First-principles data

crystal  case  functional  remark  result
B_Ni substitutional defect in amorphous Ni50Zr50  averaged over sites  r²SCAN  a learned potential made the glass  net Bader charge of B -1.96 e; Bader atomic volume of B 16.5 Å3; magnetic moment of B 0 μB; shortest interatomic distance from B 2.35 Å
Al1 N1  (Hf_Al + B_Al) complex, charge -1, atom: B with 3 N at 1.66 to 1.67 Å, 1 Al at 2.32 Å and 1 Hf at 2.35 Å, part of the defect  r²SCAN  the ground state's spin is unsure  B Bader charge q (ground state) 1.03 e